First-principles data

With r2SCAN with HSE06 band edges, we obtain for a Nb/AlAs (001) Schottky contact (remark: this method failed a lab check: a barrier's change between two contacts on one III–V crystal; this method failed a lab check: a barrier's change between two nitrides or other such compounds on Si or Ge) an electron barrier of 0.881 eV and a hole barrier of 1.11 eV. Calculations on Tl on CdSe(10-10) with r2SCAN with HSE06 band edges (remark: this method failed a lab check: a barrier's change between two contacts on one III–V crystal; this method failed a lab check: a barrier's change between two nitrides or other such compounds on Si or Ge) yield an electron barrier of 0.122 eV and a hole barrier of 1.29 eV. Calculations on Ge (111) [Fd-3m] with a Ti2AlN (0001) [P6_3/mmc] overlayer with r2SCAN+rVV10 with HSE06 band edges (remark: this method failed a lab check: a barrier's change between two metals on one substrate) yield an electron barrier of 0.732 eV and a hole barrier of -0.0611 eV. With r2SCAN+rVV10 with HSE06 band edges, we obtain for CaNb2O4 (010) [Pbcm] with a Pt (111) [Fm-3m] overlayer (remark: this method failed a lab check: a barrier's change between two metals on one substrate) an electron barrier of 2.07 eV and a hole barrier of 0.0212 eV. Calculations on Si (100) [Fd-3m] with a BaMoO3 (100) [Pm-3m] overlayer with r2SCAN+rVV10 with HSE06 band edges (remark: this method failed a lab check: a barrier's change between two metals on one substrate) yield an electron barrier of 0.940 eV and a hole barrier of 0.176 eV. Calculations on BN (0001) [P6_3/mmc] with a Tl (0001) [P6_3/mmc] overlayer with r2SCAN+rVV10 with HSE06 band edges (remark: this method failed a lab check: a barrier's change between two metals on one substrate) yield an electron barrier of 2.18 eV and a hole barrier of 3.34 eV. With r2SCAN+rVV10 with HSE06 band edges, we obtain for AlGaN2 (010) [Pmc2_1] [wurtzite (10-10)] with a TiSi2 (010) [Cmcm] overlayer (remark: this method failed a lab check: a barrier's change between two metals on one substrate) an electron barrier of 1.30 eV and a hole barrier of 3.09 eV. With r2SCAN+rVV10 with HSE06 band edges, we obtain for MgSiN2 (100) [Pna2_1] with a Cu (111) [Fm-3m] overlayer (remark: this method failed a lab check: a barrier's change between two metals on one substrate) an electron barrier of 3.16 eV and a hole barrier of 2.42 eV. With r2SCAN+rVV10 with HSE06 band edges, we obtain for SrHfO3 (010) [Pnma] with a BaMoO3 (100) [Pm-3m] overlayer (remark: this method failed a lab check: a barrier's change between two metals on one substrate) an electron barrier of 1.96 eV and a hole barrier of 3.78 eV. Calculations on the Cr (110)–YAlO3 (001) interface with r2SCAN+rVV10 with HSE06 band edges yield an electron barrier of 2.84 eV. Calculations on the Ta (110)–Y2O3 (110) interface with r2SCAN+rVV10 with HSE06 band edges yield an electron barrier of 1.55 eV. Calculations on BeSe (110) [F-43m] with a Pt (111) [Fm-3m] overlayer, fit 2 with r2SCAN+rVV10 with HSE06 band edges (remark: this method failed a lab check: a barrier's change between two metals on one substrate) yield an electron barrier of 1.73 eV and a hole barrier of 1.61 eV. Calculations on Cu2ZnGeSe4 (103) [I-42m] with an Os (10-11) [P6_3/mmc] overlayer with r2SCAN+rVV10 with HSE06 band edges (remark: this method failed a lab check: a barrier's change between two metals on one substrate) yield an electron barrier of -0.0458 eV and a hole barrier of 0.841 eV. With r2SCAN+rVV10 with HSE06 band edges, we obtain for the W (110)–baddeleyite-structured HfO2 (−111) interface an electron barrier of 1.85 eV. Calculations on I4/mmm In(001) on Pmc21 AlInN2(010) [wurtzite (10-10)] with r2SCAN+rVV10 with HSE06 band edges (remark: this method failed a lab check: a barrier's change between two metals on one substrate) yield an electron barrier of 0.600 eV and a hole barrier of 1.91 eV. Calculations on BeO (10-10) [P6_3mc] with a Ni3Sn4 (100) [C2/m] overlayer with r2SCAN+rVV10 with HSE06 band edges (remark: this method failed a lab check: a barrier's change between two metals on one substrate) yield an electron barrier of 4.84 eV and a hole barrier of 4.75 eV. Calculations on the Cr (110)–LaScO3 (100) interface with r2SCAN+rVV10 with HSE06 band edges yield an electron barrier of 1.46 eV. Calculations on a Nb2CS2 contact to monolayer GeS with r2SCAN+rVV10 with HSE06 band edges (remark: this method failed a lab check: a barrier's change between two contacts, against spectra) yield an electron barrier of 2.13 eV and a hole barrier of 0.271 eV. Calculations on BaZrO3 (100) [Pm-3m] with a TaN (11-20) [P-62m] overlayer with r2SCAN+rVV10 with HSE06 band edges (remark: this method failed a lab check: a barrier's change between two metals on one substrate) yield an electron barrier of 2.09 eV and a hole barrier of 2.59 eV. With r2SCAN+rVV10 with HSE06 band edges, we obtain for P-31m Ta2N(10-10) on P3221 SiO2(10-10) (remark: this method failed a lab check: a barrier's change between two metals on one substrate) an electron barrier of 3.24 eV and a hole barrier of 4.63 eV. With r2SCAN+rVV10 with HSE06 band edges, we obtain for ZnF2 (101) [P4_2/mnm] with a TiIr3 (111) [Pm-3m] overlayer, fit 2 (remark: this method failed a lab check: a barrier's change between two metals on one substrate) an electron barrier of 2.15 eV and a hole barrier of 4.00 eV. With r2SCAN+rVV10 with HSE06 band edges, we obtain for Al2O3 (01-12) [R-3c] with an Au (110) [Fm-3m] overlayer, fit 2 (remark: this method failed a lab check: a barrier's change between two metals on one substrate) an electron barrier of 4.25 eV and a hole barrier of 3.95 eV. In the lab, Au on Al2O3 (amorphous) shows a Schottky barrier for electrons of 4.1 eV (ALD film on (100) Si, not crystallized, internal photoemission). Calculations on ZnO2H2 (101) [P2_12_12_1] with a Zr (10-10) [P6_3/mmc] overlayer with r2SCAN+rVV10 with HSE06 band edges (remark: this method failed a lab check: a barrier's change between two metals on one substrate) yield an electron barrier of 0.464 eV and a hole barrier of 4.46 eV. Calculations on GaN (10-10) [P6_3mc] with an AuZn (100) [Pm-3m] overlayer with r2SCAN+rVV10 with HSE06 band edges (remark: this method failed a lab check: a barrier's change between two metals on one substrate) yield an electron barrier of 1.55 eV and a hole barrier of 1.65 eV. Calculations on Co(0001) on LiNbO3(11−20) (lithium niobate structure) with r2SCAN+rVV10 with HSE06 band edges yield an electron barrier of 1.05 eV. With r2SCAN with HSE06 band edges, we obtain for a K/AlSb (001) Schottky contact (remark: this method failed a lab check: a barrier's change between two contacts on one III–V crystal; this method failed a lab check: a barrier's change between two nitrides or other such compounds on Si or Ge) an electron barrier of 0.742 eV and a hole barrier of 0.830 eV. Calculations on Ba3Nb2O8 (0001) [R-3m] with an Ag (111) [Fm-3m] overlayer with r2SCAN+rVV10 with HSE06 band edges (remark: this method failed a lab check: a barrier's change between two metals on one substrate) yield an electron barrier of 3.77 eV and a hole barrier of 2.42 eV. With r2SCAN+rVV10 with HSE06 band edges, we obtain for GaF3 (11-20) [R-3c] with a RuO2 (101) [P4_2/mnm] overlayer (remark: this method failed a lab check: a barrier's change between two metals on one substrate) an electron barrier of 2.40 eV and a hole barrier of 5.36 eV. Calculations on B (11-20) [R-3m] with an Ac (110) [Fm-3m] overlayer, fit 2 with r2SCAN+rVV10 with HSE06 band edges (remark: this method failed a lab check: a barrier's change between two metals on one substrate) yield an electron barrier of 1.72 eV and a hole barrier of 0.338 eV. With r2SCAN with hybrid band edges, we obtain for an a-Si0.8Zr0.2O2 gate dielectric on GaN (remark: a learned potential made the glass; this method failed a lab check: barrier for electrons) an electron barrier of 3.50 eV. With r2SCAN+rVV10 with HSE06 band edges, we obtain for a Cr (110) contact to monolayer WSi2N4 (remark: this method failed a lab check: a barrier's change between two contacts, against spectra) an electron barrier of 0.448 eV and a hole barrier of 2.25 eV. Calculations on Sr3Sn2O7 (100) [Cmcm] with a Fe (100) [Im-3m] overlayer with r2SCAN+rVV10 with HSE06 band edges (remark: this method failed a lab check: a barrier's change between two metals on one substrate) yield an electron barrier of 0.0573 eV and a hole barrier of 4.07 eV.